1. Lu₂Ti₄O₁₁ in C2/c, No. 15, point defect V_Lu: r²SCAN with HSE06 band edges (remark: further charges may be stable) no. of unpaired electrons for defect charge +3 0.00, no. of unpaired electrons for defect charge +2 1, no. of unpaired electrons for defect charge +1 2, no. of unpaired electrons for defect charge -3 0.00
2. (10-11) Y₅In₃ surface in P6₃/mcm, No. 193, outermost layer Y, subsurface In: DFT-r2SCAN mean of the two principal surface stresses (tension positive) 0.2 N/m
3. TiO2, C migration by the vacancy mechanism, rutile, on O's site, paired with a vacancy of O, charge 0: CCSD(T) embedded in RPA+ (remark: The test that the top is a first-order saddle didn't settle; In earlier runs, with structures that HSE06 relaxed itself, its barrier was 1.49 eV, so r2SCAN's may not suit this or the later methods; this method missed its lab check) E_mig for diffusion in three dimensions 1.61 eV
4. (102) LaZnPO surface in P4/nmm, No. 129, outermost layer ZnO, subsurface P, from the bulk band edges: DFT-HSE06 IP 4.25 eV
5. (111) TiCuGa₂ surface in P4/mmm, No. 123, outermost layer TiCuGa₂, subsurface TiCuGa₂: DFT-r2SCAN surface relaxation Δz of the outer Ti atoms (relative to the slab center, outward positive) -0.13 Å, surface relaxation Δz of the outer Cu atoms (relative to the slab center, outward positive) -0.01 Å, surface relaxation Δz of the outer Ga atoms (relative to the slab center, outward positive) 0.16 Å
6. (001) RhRuS₄ surface in P2₁/c, No. 14, outermost layer 2 S, subsurface RhRu: DFT-r2SCAN surface relaxation Δz of the outer S atoms (relative to the slab center, outward positive) -0.03 Å
7. Si, Clᵢ–C_Si pair: DFT-r2SCAN E_bind for (C_Si-Clᵢ) (q = +1) formed from C_Si (q = 0) + Clᵢ (q = +1) (energy cost of separating the pair) 0.40 eV
8. (001) LaMnCoSi₂ surface in I-4m2, No. 119, outermost layer a half layer of La, subsurface Si: DFT-r2SCAN specific surface energy 1.56 J m⁻²
9. (010) Cu₂HgSiSe₃S surface in Cm, No. 8, outermost layer Cu, subsurface Se: DFT-r2SCAN specific surface energy 0.46 J m⁻²
10. ScAlTeO₆ in P-31c, No. 163, point defect Mg_Sc: r²SCAN with HSE06 band edges (remark: further charges may be stable) luminescence band width at room temperature for capture of an electron by the defect with charge 0 0.73 eV
11. ThMoB₄ in Cmmm, No. 65, point defect V_Th (q = 0), Th-rich: DFT-r2SCAN E_form 4.85 eV
12. (001) Gd₄B₃C₄ surface in P2/m, No. 10, outermost layer Gd, subsurface C and, on the other side, outermost layer C, subsurface Gd: DFT-r2SCAN mean specific surface energy 1.59 J m⁻², average of the principal surface stresses (mean of both faces, tension positive) 3.1 N/m
13. α-Ga₄GeO₈, point defect Oᵢ, in the growth that favours it most: r²SCAN with HSE06 band edges formation energy with the Fermi level at midgap 3.12 eV
14. Ca₂Ta₂O₇ in C2/m, No. 12, point defect V_O, site 4i at 0.43 0 0.71: DFT-HSE06 double donor level (2+/+) above Ev 3.22 eV, double donor level (2+/+) below Ec 3.03 eV, donor level (+/0) above Ev 3.87 eV, donor level (+/0) below Ec 2.38 eV, acceptor level (0/−) above Ev 5.56 eV, acceptor level (0/−) below Ec 0.69 eV
15. (001) Pd₅Se surface in C2/m, No. 12, outermost layer Pd, subsurface Pd and Pd: DFT-r2SCAN work function 4.83 eV
16. SrPdIn₂ in Cmcm, No. 63, isolated Si solute atom: DFT-r2SCAN (remark: it replaces In) enthalpy of solution at saturation 0.69 eV, volume change -6.6 Å³ per solute atom
17. TaW2Mo in Immm, (011) surface, ending in half a plane of Mo over W: DFT-r2SCAN specific surface energy 3.75 J m⁻²
18. BaMnP₂O₇ in P-1, No. 2: r²SCAN+U formation energy from the elements -2.80 eV/atom
19. (110) Tl₂CdGeTe₄ surface in I-42m, No. 121, outermost layer a half layer of Tl, subsurface Te: r²SCAN+rVV10 surface relaxation Δz of the outer Tl atoms (relative to the slab center, outward positive) -0.38 Å
20. (111) GeSi₆₄ surface in P-43m, No. 215, outermost layer 16 Si, subsurface 15 Si: DFT-r2SCAN work function 4.79 eV
21. orthorhombic CaZrO₃, point defect Ca_Zr: DFT-HSE06 triple donor level (3+/2+) above Ev 0.69 eV, triple donor level (3+/2+) below Ec 4.97 eV
22. C15 YRh₂, point defect V_Y (q = 0), Y-rich: DFT-r2SCAN E_form 2.66 eV
23. (102) Zr₅Pd₉P₇ surface in Amm2, No. 38, outermost layer PdP, subsurface 2 P: DFT-r2SCAN work function 4.21 eV
24. LiTlNd₂Mo₄O₁₆ in C2/c, No. 15, point defect Nd_Li: r²SCAN with HSE06 band edges (remark: further charges may be stable) PL band width W(300 K) for hole capture by the +1 state 0.48 eV